Computed values

monoclinic Cd4Hg4S7Se [Pm, monoclinic], (001) biaxial strain, ε = -0.5% by DFT-PBEsol → volume 25.4 Å³/atom
Co2Au3In3 [P3m1], -1.5% uniaxial strain along [0001] by DFT (LDA) → volume 18.9 Å³/atom